rMS-RPBEl gives the neutral Al vacancy (V_Al) (10-fold site) in SrAl (#63) (32-site supercell) a density of states within about 0.4 eV of the Fermi level of 0.687 states/eV per atom.
PBEsol predicts that the neutral Pd vacancy (V_Pd) (site 2 of 2) in YPd4Zn8 (#12) (relative to the pure elements, supercell of 26 atoms) has a formation energy of 2.0 eV.
r2SCAN predicts that MgBeHg6S8 (#216) (remark: doubtful: two programs disagree under PBEsol) has a formation energy of -0.5 eV per atom.
HSE06 predicts that Zr3Ta2WC6 (#1) has a density of states within about 0.4 eV of the Fermi level of 0.249 states/eV per atom.
mBEEF gives Ti at the Mg position (Ti_Mg) in MgBi2O6 (#136) (1 out of 4) a substitution energy of -2.7 eV.
HSEsol predicts that the (0 0 1) facet of InAs (#136) (6.5-Å-thick slab) has a computed smallest direct gap of 0.731 eV. As measured, bulk InAs (F-43m) has a band gap of 0.35 eV (bulk).
HSE06 gives the (1 1 0) facet of half-Heusler HfRuSb (4.4-Å-thick slab) a work function of 4.0 eV.
HSE06 gives Nb2Sn3Pb (#43) a formation energy of -0.1 eV per atom.
PBEsol gives Rh at the Mg position (Rh_Mg) in ringwoodite (Mg2SiO4) (1 out of 8) (remark: doubtful) a computed widest gap near the Fermi level of 0.820 eV. When undoped Mg2SiO4 (forsterite, Pnma) is measured, the band gap is 8.8 eV.
HSE06 gives a neutral Sc vacancy (12-fold site) in Sc4ZrCu (P4/mmm) (24-atom cell, from the pure elements) (remark: doubtful: it includes the strain energy of another functional's geometry) a formation energy of 2.2 eV.
PET-MAD-S 1.6+D3(BJ) (machine-learned potential) predicts that YPSe4 (#2) has a shear modulus (Hill average) of 11.51 GPa, a Young's modulus (Hill average) of 29.39 GPa and a Poisson's ratio (Hill average) of 0.276.
GAM gives B at the N position (B_N) in Hf3AlN (#63) (1 out of 6) (remark: doubtful: it includes the strain energy of another functional's geometry) a substitution energy of 1.9 eV.